Calculated properties

amorphous InGaZnO4 of low density (5.24 g/cm³), Ga atom (bonded to 4 O; 3.49 Å from the defect) at an O vacancy holding one H (charge -1; as H on metal; the missing O was bonded to 2 Ga and 1 Zn; nearest metals Ga at 1.8 Å, Ga at 1.9 Å, Zn at 2.4 Å, Zn at 3.1 Å and Zn at 3.3 Å) / HSE06 on r2SCAN geometries (remark: such values missed their lab check; a learned potential made the glass; metals trap two of the electrons, and in HSE06 such forms are almost never as stable as charge +1) / ⁷¹Ga QCC (C_Q) 22.9 MHz
amorphous Ga₂O₃, Ga atom (bonded to 4 O at 1.79 to 1.88 Å), defect-free, quenched sample 1 / HSE06 on r2SCAN geometries (remark: such values missed their lab check; a learned potential made the glass) / ⁷¹Ga QCC (C_Q) -13.9 MHz